* UNbC2 in R-3m: r2SCAN largest site-resolved magnetic moment 1.14 Bohr magnetons, μ0M 0.00 T, spin polarization ratio at the Fermi energy (absolute value) 0.00 %, energetic preference for ferromagnetism over the lowest-lying alternative ordering -27 meV per magnetic atom